{"formula": "ScAgGa", "sg": "P-6m2", "case": "+0.75% uniaxial strain along [1-100]", "xc": "mBEEF", "cell volume per atom [Å³/atom]": 19}
{"formula": "AlBCr2", "sg": "No. 194", "case": "ε_[11-20] = -1.6%, uniaxial", "xc": "DFT-PBEsol", "cell volume per atom [Å³/atom]": 11}
{"formula": "AlGe2Zr6", "sg": "No. 189", "xc": "DFT-PBEsol", "cell volume per atom [Å³/atom]": 20}
{"formula": "FrScSe2", "sg": "No. 166", "xc": "HISS", "cell volume per atom [Å³/atom]": 30}
{"formula": "AlB2GaP4", "sg": "No. 38", "xc": "DFT-PBEsol", "cell volume per atom [Å³/atom]": 16}
{"formula": "KO6Rb", "sg": "No. 12", "xc": "MACE-MPA-0 (machine-learned potential)", "remark": "doubtful: it relaxed to a cell whose proportions differ from the given one's by over 8%", "cell volume per atom [Å³/atom]": 19}
{"formula": "HgSTe3Zn3", "sg": "No. 160", "xc": "Stillinger-Weber (force field)", "cell volume per atom [Å³/atom]": 27}
{"formula": "AuCdNiSr", "sg": "No. 160", "case": "under biaxial strain of +1.5% in the (11-20) plane", "xc": "SevenNet-l3i5 (machine-learned potential)", "cell volume per atom [Å³/atom]": 24}